Simulation summary

Q: What does ωB97X-D3(BJ) give for the gas-phase ligand-exchange reaction PtH₃F₃ + AlH₃ → PtH₄F₂ + AlH₂F (remark: a species has a lower, rearranged form; a species is a high-lying triplet, not what would really form)?
A: The interatomic distance R(Pt-H) of the newly created bond in the first product is 1.61 angstrom, the Mayer bond order (MBO) of the newly formed Pt–H bond in the first product is 0.74 and the partial atomic charge (Hirshfeld) on Pt in product 1 is 0.53 e.